{"formula": "Zr₃Ge₃N₈", "sg": "C2", "case": "neutral Ge vacancy defect (site 2 of 2), calculated in a cell of 28 atoms", "xc": "DFT-PBE", "average outward breathing displacement of the defect's nearest neighbours [Å]": 0.234, "greatest distance moved by any host atom [Å]": 1.089}
{"formula": "Nb₃Ag intermetallic", "sg": "P2/m", "case": "neutral Nb vacancy defect (site 1 of 2), calculated in a cell of 32 atoms", "xc": "DFT-r2SCAN", "average outward breathing displacement of the defect's nearest neighbours [Å]": -0.032, "greatest distance moved by any host atom [Å]": 0.127}
{"formula": "ordered Zn₀.₂₅Cd₀.₇₅S", "sg": "P-43m", "case": "neutral S vacancy defect, calculated in a cell of 32 atoms", "xc": "DFT-r2SCAN", "average outward breathing displacement of the defect's nearest neighbours [Å]": -0.253, "greatest distance moved by any host atom [Å]": 0.582}
{"formula": "Se", "sg": "P3₁21", "case": "neutral vacancy, calculated in a cell of 27 atoms", "xc": "PBE+D3(BJ)", "average outward breathing displacement of the defect's nearest neighbours [Å]": -0.117, "greatest distance moved by any host atom [Å]": 0.151}
{"formula": "ordered Sn₀.₅Ge₀.₅O₂", "sg": "Cmmm", "case": "neutral O vacancy defect (next to 2 Ge and 1 Sn), calculated in a cell of 24 atoms", "xc": "DFT-PBE", "average outward breathing displacement of the defect's nearest neighbours [Å]": -0.169, "greatest distance moved by any host atom [Å]": 0.770}
{"formula": "AlBP₂", "sg": "R3m", "case": "neutral B vacancy defect, calculated in a cell of 28 atoms", "xc": "DFT-PBEsol", "average outward breathing displacement of the defect's nearest neighbours [Å]": -0.299, "greatest distance moved by any host atom [Å]": 1.731}
{"formula": "CsRbTeSe₄", "sg": "Cm", "case": "neutral Te-on-Se antisite (site 1 of 2), calculated in a cell of 28 atoms", "xc": "DFT-r2SCAN", "average outward breathing displacement of the defect's nearest neighbours [Å]": 0.062, "greatest distance moved by any host atom [Å]": 0.137}
{"formula": "Mg4HfTiO8", "sg": "C2/m", "case": "neutral Ti-on-Mg antisite (4-fold site), 28-atom cell", "xc": "DFT-r2SCAN", "average outward breathing displacement of the defect's nearest neighbours [Å]": -0.141, "greatest distance moved by any host atom [Å]": 0.171}
{"formula": "NbFeSb", "sg": "F-43m", "case": "neutral Fe vacancy, 24-atom cell", "xc": "DFT-PBEsol", "average outward breathing displacement of the defect's nearest neighbours [Å]": -0.051, "greatest distance moved by any host atom [Å]": 0.099}
{"formula": "monoclinic Sc₂O₃", "case": "neutral O vacancy defect (site 1 of 5), calculated in a cell of 45 atoms", "xc": "DFT-PBE", "average outward breathing displacement of the defect's nearest neighbours [Å]": 0.008, "greatest distance moved by any host atom [Å]": 0.074}
{"formula": "Zr₂N₂S", "sg": "P6₃/mmc", "case": "neutral Zr vacancy defect, calculated in a cell of 40 atoms", "xc": "DFT-PBEsol", "average outward breathing displacement of the defect's nearest neighbours [Å]": 0.136, "greatest distance moved by any host atom [Å]": 0.148}
{"formula": "Zn2SeTe", "sg": "P3m1", "case": "neutral Zn vacancy (next to 3 Se and 1 Te), 36-atom cell", "xc": "DFT-PBEsol", "average outward breathing displacement of the defect's nearest neighbours [Å]": -0.106, "greatest distance moved by any host atom [Å]": 0.246}
{"formula": "MgRuSn₄ intermetallic", "sg": "I4/mcm", "case": "neutral Ru vacancy defect, calculated in a cell of 24 atoms", "xc": "DFT-PBE", "average outward breathing displacement of the defect's nearest neighbours [Å]": -0.018, "greatest distance moved by any host atom [Å]": 0.047}
{"formula": "TiSi₂O₆", "sg": "C222", "case": "neutral Si vacancy defect, calculated in a cell of 36 atoms", "xc": "DFT-PBEsol", "average outward breathing displacement of the defect's nearest neighbours [Å]": -0.296, "greatest distance moved by any host atom [Å]": 1.209}
{"formula": "scandium tin oxide Sc₄SnO₈", "sg": "C2/m", "case": "neutral O vacancy defect (next to 2 Sc and 1 Sn), calculated in a cell of 26 atoms", "xc": "DFT-PBEsol", "average outward breathing displacement of the defect's nearest neighbours [Å]": -0.015, "greatest distance moved by any host atom [Å]": 0.270}
{"formula": "Li2TaNbO6", "sg": "R3", "case": "neutral Ta-on-Nb antisite, 40-atom cell", "xc": "DFT-PBE", "average outward breathing displacement of the defect's nearest neighbours [Å]": 0.001, "greatest distance moved by any host atom [Å]": 0.040}
{"formula": "AuBe", "sg": "P213", "case": "neutral Be-on-Au antisite, 32-atom cell", "xc": "DFT-r2SCAN", "average outward breathing displacement of the defect's nearest neighbours [Å]": 0.029, "greatest distance moved by any host atom [Å]": 0.166}
{"formula": "ZnCo2S4", "sg": "Fd-3m", "case": "neutral Zn vacancy, 28-atom cell", "xc": "DFT-PBE", "average outward breathing displacement of the defect's nearest neighbours [Å]": -0.006, "greatest distance moved by any host atom [Å]": 0.036}
{"formula": "ordered In₀.₅Al₀.₅Sb", "sg": "Pmn2₁", "case": "neutral In vacancy defect, calculated in a cell of 32 atoms", "xc": "DFT-PBEsol", "average outward breathing displacement of the defect's nearest neighbours [Å]": -0.472, "greatest distance moved by any host atom [Å]": 0.577}
{"formula": "scandium platinum silicide Sc₂Pt₃Si₂", "sg": "Pbam", "case": "neutral Pt vacancy defect (4-fold site), calculated in a cell of 28 atoms", "xc": "DFT-PBE", "average outward breathing displacement of the defect's nearest neighbours [Å]": -0.120, "greatest distance moved by any host atom [Å]": 0.121}
{"formula": "TiSiC2", "sg": "P63mc", "case": "neutral Ti vacancy, 32-atom cell", "xc": "DFT-PBE", "average outward breathing displacement of the defect's nearest neighbours [Å]": 0.100, "greatest distance moved by any host atom [Å]": 0.201}
{"formula": "Au5CuSn6", "sg": "P-3m1", "case": "neutral Au vacancy (site 2 of 3), 36-atom cell", "xc": "DFT-PBEsol", "average outward breathing displacement of the defect's nearest neighbours [Å]": -0.122, "greatest distance moved by any host atom [Å]": 0.134}
{"formula": "Mg₆As₂BiSb", "sg": "Fmm2", "case": "neutral Mg vacancy defect (10-fold site), calculated in a cell of 30 atoms", "xc": "DFT-PBE", "average outward breathing displacement of the defect's nearest neighbours [Å]": -0.044, "greatest distance moved by any host atom [Å]": 0.486}
{"formula": "ordered Hf₀.₅Zr₀.₅N", "sg": "P-3m1", "case": "neutral Hf vacancy defect (site 2 of 2), calculated in a cell of 36 atoms", "xc": "DFT-PBEsol", "average outward breathing displacement of the defect's nearest neighbours [Å]": 0.080, "greatest distance moved by any host atom [Å]": 0.082}
{"formula": "ordered Sn₀.₄Ge₀.₆Se₀.₆Te₀.₄", "sg": "Cm", "case": "neutral Ge vacancy defect (site 1 of 3), calculated in a cell of 30 atoms", "xc": "DFT-PBEsol", "average outward breathing displacement of the defect's nearest neighbours [Å]": 0.023, "greatest distance moved by any host atom [Å]": 0.245}
{"formula": "Pb2SnS2Te", "sg": "P3m1", "case": "neutral S-on-Sn antisite, 24-atom cell", "xc": "DFT-PBE", "average outward breathing displacement of the defect's nearest neighbours [Å]": 0.098, "greatest distance moved by any host atom [Å]": 0.216}
{"formula": "WN", "sg": "P63/mmc", "case": "neutral W vacancy (site 1 of 2), 32-atom cell", "xc": "DFT-PBEsol", "average outward breathing displacement of the defect's nearest neighbours [Å]": 0.019, "greatest distance moved by any host atom [Å]": 0.183}
{"formula": "cadmium chloride CdCl₂", "sg": "R-3m", "case": "neutral Cd vacancy defect, calculated in a cell of 48 atoms", "xc": "r²SCAN+D3(BJ)", "average outward breathing displacement of the defect's nearest neighbours [Å]": 0.001, "greatest distance moved by any host atom [Å]": 0.053}
{"formula": "tin silicide SnSi₂", "sg": "P3m1", "case": "neutral Si-on-Sn antisite (site 2 of 4), calculated in a cell of 36 atoms", "xc": "DFT-r2SCAN", "average outward breathing displacement of the defect's nearest neighbours [Å]": -0.175, "greatest distance moved by any host atom [Å]": 0.186}
{"formula": "ordered Cd₀.₅Zn₀.₅Te", "sg": "P3m1", "case": "neutral Te vacancy defect (site 2 of 6), calculated in a cell of 36 atoms", "xc": "DFT-PBEsol", "average outward breathing displacement of the defect's nearest neighbours [Å]": -0.004, "greatest distance moved by any host atom [Å]": 1.157}
{"formula": "lanthanum indium nitride LaIn₂N₃", "sg": "P-3m1", "case": "neutral In-on-La antisite, calculated in a cell of 24 atoms", "xc": "DFT-PBEsol", "average outward breathing displacement of the defect's nearest neighbours [Å]": -0.073, "greatest distance moved by any host atom [Å]": 0.081}
{"formula": "Li2FeNiO4", "sg": "I-4m2", "case": "neutral Ni-on-Fe antisite, 32-atom cell", "xc": "DFT-PBEsol", "average outward breathing displacement of the defect's nearest neighbours [Å]": 0.026, "greatest distance moved by any host atom [Å]": 0.045}